Q: What does BEEF-vdW give for Mo₂RhPt intermetallic in Pmmm?
A: The heat of formation is -0.2 eV per atom.

Task: estimate the optB88-vdW result for Mg2TaN3 in Cmc21 (remark: doubtful: it includes the strain energy of another functional's geometry).
Answer: heat of formation -1.3 eV per atom

Task: estimate the r²SCAN result for the strontium palladium antimonide SrPd₂Sb in R-3m.
Answer: heat of formation -0.8 eV per atom

Q: What does LDA give for VRhCo₄ intermetallic in F-43m (remark: doubtful: it includes the strain energy of another functional's geometry)?
A: The heat of formation is 0.0 eV per atom.

Q: What does r²SCAN give for BIn₃N₃P in Amm2?
A: The heat of formation is -0.1 eV per atom.

Task: estimate the SG4 result for Sr₃AlIn₂ intermetallic in P4/mmm.
Answer: heat of formation -0.3 eV per atom

Q: What does r²SCAN give for ZnHg4Se5 in I-4m2?
A: The heat of formation is -0.4 eV per atom.

Task: estimate the PBEsol result for Zr₂Si₂TeSe in P4mm.
Answer: heat of formation -1.0 eV per atom

Task: estimate the optB88-vdW result for the cesium rubidium vanadium nitride CsRbV₂N₄ in F-43m.
Answer: heat of formation -1.0 eV per atom

Task: estimate the r²SCAN result for AgLiHgSiSe₄ in I-4.
Answer: heat of formation -0.6 eV per atom

Task: estimate the LDA result for MgSc2SnO6 in R3.
Answer: heat of formation -3.1 eV per atom

Q: What does MACE-MPA-0 (machine-learned potential) give for Hg₂SnSiBi₄ in I-4?
A: The heat of formation is 0.2 eV per atom.

Q: What does SOGGA11 give for AgLaCuGa₂ intermetallic in I-4m2?
A: The heat of formation is -0.4 eV per atom.

Task: estimate the r²SCAN result for GePbN₂O in Cm.
Answer: heat of formation 0.0 eV per atom

Task: estimate the LAK result for the cesium lithium bromide Cs₃Li₂Br₅ in Imm2 (remark: doubtful: it includes the strain energy of another functional's geometry).
Answer: heat of formation -2.1 eV per atom

Q: What does r²SCAN give for RuRh4Ga5 in P4/mmm?
A: The heat of formation is -0.7 eV per atom.

Q: What does HSE06 give for Mg₃CuGa₂Al₃ intermetallic in P-62m?
A: The heat of formation is -0.2 eV per atom.

Q: What does PBEsol+SOC give for the yttrium palladium zinc germanide YPdZnGe₂ in I-4m2 (remark: doubtful: it includes the strain energy of another functional's geometry)?
A: The heat of formation is -0.7 eV per atom.

Task: estimate the WC result for AgAuO2 in Pmmm.
Answer: heat of formation -0.1 eV per atom

Q: What does r²SCAN give for Ag₂HgGeS₄ in I-42m?
A: The heat of formation is -0.3 eV per atom.

Task: estimate the LDA result for the lanthanum yttrium indium oxide LaYIn₂O₆ in Pmn2₁ (remark: doubtful: it includes the strain energy of another functional's geometry).
Answer: heat of formation -2.8 eV per atom

Task: estimate the r²SCAN result for ZrPt₂Cu intermetallic in I4/mmm.
Answer: heat of formation -0.9 eV per atom

Q: What does r²SCAN+SOC give for Zr₂Pd intermetallic in C2/m (remark: doubtful: it includes the strain energy of another functional's geometry)?
A: The heat of formation is -0.5 eV per atom.

Q: What does PET-OMAD-S (machine-learned potential) give for the indium gold antimonide InAuSb₂ in Cmmm?
A: The heat of formation is -0.1 eV per atom.

Task: estimate the HSE06 result for NiCu₄ intermetallic in I4/m.
Answer: heat of formation 0.1 eV per atom

Q: What does PBEsol give for La2AsSb in P4/mmm?
A: The heat of formation is -1.3 eV per atom.

Task: estimate the SCAN+rVV10 result for Sc6Ga2N in Fm-3m.
Answer: heat of formation -0.9 eV per atom

Q: What does AM05 give for Be₂Cd₃STe₄ in R3m (remark: doubtful: it includes the strain energy of another functional's geometry)?
A: The heat of formation is -0.3 eV per atom.

Q: What does r²SCAN+SOC give for HfVPt₂ intermetallic in Imma?
A: The heat of formation is -0.6 eV per atom.

Q: What does SCAN+rVV10 give for FeAuNi intermetallic in I4mm?
A: The heat of formation is 0.0 eV per atom.

Q: What does MS2 give for PdCu₂In intermetallic in P4/mmm (remark: doubtful: it includes the strain energy of another functional's geometry)?
A: The heat of formation is -0.2 eV per atom.

Q: What does vdW-DF give for BaPtZn3 in I4mm (remark: doubtful: it includes the strain energy of another functional's geometry)?
A: The heat of formation is -0.5 eV per atom.